Simulation summary

r2SCAN predicts that orthorhombic Mn$_6$NbTa$_2$V$_3$ (Cmmm) (biaxially strained by +1% in the (010) plane) has a near-Fermi-level density of states (DOS, window half-width ≈ 0.4 eV) of 0.362 states/eV per atom, a strain energy per atom of 3.452 meV atom⁻¹ and an avg. in-plane stress (+ = tension) of 4.016 GPa.